Calculated properties

[r2SCAN+rVV10] an antiparallel bilayer of PtS2 midway between AbC AcB and AbC BaC stacking, under a vertical pressure of 4 GPa, sites lettered from the bottom, anions in capitals (remark: not checked against measurements): energy (enthalpy) measured from the AbC AcB registry = 53.94 meV per unit cell, interlayer spacing d (between the facing atomic planes) = 2.647 Å
[HSE06 on r2SCAN geometries] amorphous InGaZnO4, In atom (bonded to 5 O; 3.99 Å from the defect) at an O vacancy (charge +2; the missing O was bonded to 2 In, 1 Ga and 1 Zn; nearest metals In at 2.3 Å, Zn at 2.4 Å, In at 2.5 Å, Ga at 2.8 Å and Zn at 3.3 Å) (remark: such values missed their lab check, which had only other elements; a learned potential made the glass): ¹¹⁵In quadrupolar coupling constant C_Q = -175 MHz
[RPBE] W(110)-supported Mg4 cluster, most stable configuration found, no reaction with the surface (remark: the same calculation in r2SCAN+rVV10 missed its lab check; the program warned about an electronic state): energy to remove one atom from the cluster as an isolated adatom = 0.11 eV
[ωB97M-V//ωB97X-D3(BJ)] gas-phase addition reaction of CrO2Cl2 with H2O giving CrO(OH)2Cl2 (remark: not checked against measurements): ΔH_rxn at 298 K = 90.5 kJ/mol, molar Gibbs energy change on reaction at 100 °C and a pressure of 1 bar = 146.7 kJ/mol, molar Gibbs energy change on reaction at 200 °C and a pressure of 1 bar = 161.8 kJ/mol, molar Gibbs energy change on reaction at 300 °C and a pressure of 1 bar = 176.7 kJ/mol, molar Gibbs energy change on reaction at 400 °C and a pressure of 1 bar = 191.4 kJ/mol
[r2SCAN+rVV10] H-passivated Si(110) slab, one H per top Si atom, with 9.6 H per square nanometre adsorbed on it, reaction H(g) → H(surface), simulation cell with a 1.25 nm² cross-section parallel to the surface (remark: this method missed its lab check on metals; a rebuilt layer, which a real surface needn't reach): ΔE_r averaged over coverage from 0 to this value = -2.24 eV
[HSE06 hybrid DFT] free-standing single layer of BiOCl with one O atom missing (remark: not checked against measurements): formation energy for charge state q = 0, with O2 gas as the source = 3.81 eV
[r2SCAN meta-GGA] zinc(II) selenide [F-43m], Sc substituting for Zn at an intrinsic stacking fault (ISF) on (111), q = +1: QTAIM charge of Sc in the site adjacent to the fault plane = 1.79 e, nearest-neighbor distance of Sc on the site nearest the fault plane = 2.565 Å, QTAIM charge of Sc at a site remote from the fault = 1.78 e, nearest-neighbor distance of Sc far from the fault = 2.564 Å
[PBEsol at r2SCAN's lattice] sapphire (aluminium oxide), H–La complex (H_i–La_Al), charge -1, C1 symmetry, local vibrational mode: the 2nd highest of 3: vibrational wavenumber in the harmonic approximation using a cell with 80 sites and a single k point = 1375 cm-1
[harmonic transition-state theory on r2SCAN+rVV10//rev-vdW-DF2] TiSi(210) surface reaction NH2* → NH* + H* (Si-terminated slab, cell edges b < c < a) (remark: the same calculation in rev-vdW-DF2 missed its lab check on barriers): log10 of the forward rate coefficient in s⁻¹ at 200 °C = 4.6, log10 of the forward rate coefficient in s⁻¹ at 300 °C = 6.1, log10 of the forward rate coefficient in s⁻¹ at 400 °C = 7.2, log10 of the reverse reaction rate per site in s⁻¹ at unit coverages and 300 °C = 0.8
[PBEsol (partly with r2SCAN force constants) + T-matrix and Boltzmann transport] β-Si3N4 [P63/m], Li on Si's site, charge -3, no free-carrier scattering, 1e20 defects/cm³, averaged over directions (remark: the same calculation in r2SCAN missed its lab check on dopants that give free carriers; the defect's scattering is probably a little low; this method makes the pure crystal's conductivity far too high): extra thermal resistivity at T = 300 K = 5.8 m K/kW
[transition-state theory on HSE06-D3(BJ)//r2SCAN+rVV10] SiO2 (amorphous, 4.1 surface F per nm²), reaction Mo(CO)6 → Mo(CO)5* + CO, at a gas pressure of 10 Pa, in a 1.45 nm² simulation cell (remark: r2SCAN+rVV10 missed its lab check on sticking probabilities; one patch of a glass that a learned potential made; the saddle may be that of another motion; the slab has a lower form): log10 of the net turnover frequency in s⁻¹ at 150 °C, neglecting competing reactions = -9.8, log10 of the net turnover frequency in s⁻¹ at 250 °C, neglecting competing reactions = -7.7, log10 of the net turnover frequency in s⁻¹ at 350 °C, neglecting competing reactions = -6.3, log10 of the net turnover frequency in s⁻¹ at 450 °C, neglecting competing reactions = -5.2
[LAK on r2SCAN geometries] In-Zn-O in the amorphous phase (In:Zn at. ratio 1:2), O atom (bonded to 3 In; to 3 In and 1 Zn without the defect; 2.99 Å from the defect) at an O vacancy holding one H (charge -1; as H on metal; the missing O was bonded to 4 In; nearest metals In at 1.9 Å, In at 2.2 Å, In at 2.3 Å, In at 2.7 Å and Zn at 2.9 Å) (remark: such values missed their lab check; a learned potential made the glass; it may ionize in a larger cell; metals trap two of the electrons, and in HSE06 such forms are almost never as stable as charge +1): ¹⁷O QCC (C_Q) = 2.48 MHz